[PBE] isoferroplatinum (FePt3) (remark: not the ground state): elastic modulus C44 = 98.59 GPa, largest local magnetic moment (spin contribution) = 3.246 μB, transverse sound velocity v_t of the polycrystalline aggregate = 2.124 km/s, Debye temperature from elastic constants = 288.4 K; vs measured: ordered moment 3.3 μB (Cu3Au type, for Fe, atomically ordered, neutron diffraction)
[PET-OMat-S (machine-learned potential)] trigonal BAl2As2Sb in P3m1: elastic modulus C44 = 34.10 GPa
[Stillinger-Weber (force field)] tetragonal CdHgSTe in P-4m2: elastic modulus C44 = 26.77 GPa, polycrystalline Poisson's ratio ν (Hill average) = 0.315, aggregate compressional wave velocity V_P = 3.403 km/s, transverse sound velocity v_t of the polycrystalline aggregate = 1.768 km/s, Debye temperature from elastic constants = 191.5 K
[PBEsol] tetragonal In3As2Sb in I-4m2: elastic modulus C44 = 31.75 GPa, polycrystalline Poisson's ratio ν (Hill average) = 0.297, Vickers hardness (empirical model) = 3.663 GPa, aggregate compressional wave velocity V_P = 3.852 km/s, transverse sound velocity v_t of the polycrystalline aggregate = 2.068 km/s, Debye temperature from elastic constants = 221.1 K
[PBEsol+D3] rhombohedral BiSbSe3 in R3m: elastic modulus C44 = 43.50 GPa
[MACE-MPA-0 (machine-learned potential)] tetragonal PtCo3Fe4 in P4/mmm: elastic modulus C44 = 123.9 GPa
[SevenNet-0 (machine-learned potential)] HgZnSeTe in R3m: elastic modulus C44 = 11.30 GPa, polycrystalline Poisson's ratio ν (Hill average) = 0.364, aggregate compressional wave velocity V_P = 3.030 km/s, transverse sound velocity v_t of the polycrystalline aggregate = 1.401 km/s, Debye temperature from elastic constants = 151.0 K
[PET-OMat-S (machine-learned potential)] LaRhSn3 in I4mm: elastic modulus C44 = 12.25 GPa, polycrystalline Poisson's ratio ν (Hill average) = 0.370, aggregate compressional wave velocity V_P = 3.629 km/s, transverse sound velocity v_t of the polycrystalline aggregate = 1.646 km/s, Debye temperature from elastic constants = 187.5 K
[PET-OMAD-S (machine-learned potential)] trigonal ordered In0.5Ga0.5As in P3m1, same cell size and shape as InGaSb2: elastic modulus C44 = 21.41 GPa
[optB86b-vdW] fluorite-type nickel disilicide: elastic modulus C44 = 67.77 GPa, polycrystalline Poisson's ratio ν (Hill average) = 0.355, aggregate compressional wave velocity V_P = 6.612 km/s, transverse sound velocity v_t of the polycrystalline aggregate = 3.138 km/s, Debye temperature from elastic constants = 443.2 K
[PET-OMAD-S (machine-learned potential)] rhombohedral WTaGe2 in R-3m: elastic modulus C44 = 106.3 GPa, polycrystalline Poisson's ratio ν (Hill average) = 0.409, aggregate compressional wave velocity V_P = 4.180 km/s, transverse sound velocity v_t of the polycrystalline aggregate = 1.643 km/s, Debye temperature from elastic constants = 215.6 K
[MACE-MPA-0 (machine-learned potential)] tetragonal ScMgRbN2 in P-4m2: elastic modulus C44 = 0.66 GPa, polycrystalline Poisson's ratio ν (Hill average) = 0.335